{"formula": "low quartz (SiO2)", "case": "sulfur incorporated on the oxygen sublattice (SO), charge 0, atom: O with 2 Si at 1.61 to 1.63 Å, 3.1 Å from the defect", "xc": "DFT-r2SCAN", "Bader charge of O (ground state) [e]": -1.61, "change in the Bader charge of O (from the perfect crystal) [e]": 0.01}
{"formula": "hydroxylated monoclinic HfO2(-111), with 2.3 terminal OH and 2.3 bridging OH per nm²", "case": "surface O atom (bonded to H and Hf, and to Hf of the adsorbate; 0.1 Å above the adsorbate-free surface's top heavy atom) beside intact adsorbed HfF4, coverage 0.76 per nm²", "xc": "r2SCAN on r2SCAN+rVV10 geometries", "Bader charge of O (ground state) [e]": -1.31, "Bader charge of O (with the core hole, counting its charge) [e]": -0.80}